{"compound": "Pd", "space_group": "R-3m", "system": "(0001) surface, 13.6 Å film", "method": "WC", "density of states within about 0.2 eV of the Fermi level [states/eV per atom]": 2.308}
{"compound": "Ba6Os2N6O", "space_group": "R-3", "method": "vdW-DF", "density of states within about 0.4 eV of the Fermi level [states/eV per atom]": 0.700, "spin polarisation near the Fermi level [%]": 4.55, "largest spin moment on one atom [μB]": 0.200}
{"compound": "Al3Ni2Pt", "space_group": "P-3m1, no. 164", "method": "HISS", "density of states within about 0.4 eV of the Fermi level [states/eV per atom]": 0.277}
{"compound": "2H-NiBaO3", "space_group": "P63/mmc, no. 194", "system": "point defect Cd_Ni, 1 out of 6", "method": "HSE06", "computed widest gap near the Fermi level [eV]": 1.704, "computed gap between filled and empty levels [eV]": 1.387, "net spin moment of the cell [μB]": 2, "largest spin moment on one atom [μB]": 0.305}
{"compound": "Pd2Ni2PtZr", "space_group": "Imm2, no. 44", "method": "TM", "remark": "doubtful: the cell and its end members may not have kept one structure", "energy of mixing from ZrPtNi4 and ZrPtPd4 in the F-43m structure [meV/atom]": 15.45}
{"compound": "Te", "space_group": "Pm-3m", "system": "(111) surface, 9.1 Å film", "method": "LDA", "remark": "doubtful", "density of states within about 0.2 eV of the Fermi level [states/eV per atom]": 0.686}
{"compound": "La4BiAsSe2", "space_group": "P2/m", "system": "neutral As interstitial, 32-atom cell", "method": "r²SCAN", "density of states within about 0.4 eV of the Fermi level [states/eV per atom]": 0.422}
{"compound": "Cu2LiSbS4", "space_group": "Pc, no. 7", "method": "PET-OMAD-S (machine-learned potential)", "volume [Å³/atom]": 19.6}
{"compound": "Al2MnGe", "system": "(001) surface slab, ≈8-Å-thick layer with the outermost Al substituted by Ga, indices in the ordered crystal's lattice basis", "method": "PBEsol", "work function [eV]": 4.36}
{"compound": "CrCs4SeS3", "space_group": "Cm, no. 8", "method": "PET-OMat-S (machine-learned potential)", "bulk modulus [GPa]": 13}
{"compound": "Ag4TeO5", "space_group": "I4/m, no. 87", "method": "r²SCAN", "volume [Å³/atom]": 13.7}
{"compound": "YBaBSe4", "space_group": "P21/m, no. 11", "system": "point defect I_Se (site 1 of 3), 1 out of 16", "method": "HSE06", "lattice constant a [Å]": 6.561, "lattice constant b [Å]": 6.732, "lattice constant c [Å]": 8.718, "mean distance from the doped site to its nearest neighbour [Å]": 3.120, "change in volume per atom [%]": 2.229}
{"compound": "skutterudite Ru4CeP12", "system": "point defect V_P×, 34-atom supercell, elemental reference states", "method": "PBEsol", "defect formation energy [eV]": 3.78}
{"compound": "Al8Fe4La", "space_group": "I4/mmm, no. 139", "system": "point defect V_Al× (10-fold site), 26-atom supercell, elemental reference states", "method": "HSE06", "remark": "doubtful: it includes the strain energy of another functional's geometry", "defect formation energy [eV]": 1.86}
{"compound": "rocksalt NbC", "system": "point defect P_C, 1 out of 27", "method": "r2SCAN+D3(BJ)-ATM", "density of states within about 0.4 eV of the Fermi level [states/eV per atom]": 0.363}
{"compound": "GaCd2CuS4", "space_group": "Cm, no. 8", "system": "point defect Cd_Ga×, 32-atom supercell, elemental reference states", "method": "PBEsol", "defect formation energy [eV]": 0.48}